Q: What does rev-vdW-DF2 give for the dissociation of adsorbed RuO into adsorbed Ru and O on Ru(0001) (remark: this method puts whole depositions too far uphill)?
A: The reaction energy for separately adsorbed reactants and products is -0.51 eV.

Task: estimate the RPBE//rev-vdW-DF2 result for the reaction SiHCl3* → SiCl3* + H* on Mo(110) (remark: not checked against measurements).
Answer: reaction energy for separately adsorbed reactants and products -2.18 eV